DFT results

Crystal & Symmetry & Theory & Result \\
\hline
Cs₃LiAu₄ & No. 217 & DFT-PBE & calculated E_g^dir 2.36 eV \\
CaBeH4 & I41/a & DFT-HSE06 & calculated bandgap energy 4.00 eV \\
SrNi₄ZnSi₃ & No. 63 & DFT-r2SCAN & ρ 5.97 g cm⁻³; decomposition energy (negative if stable) 33 meV per atom; atomization energy per atom 4.48 eV per atom; total DOS at the Fermi energy 0.55 per eV per atom \\
Au₂SnBi & No. 187 & DFT-r2SCAN & total magnetic moment per atom 0.00 μB/atom \\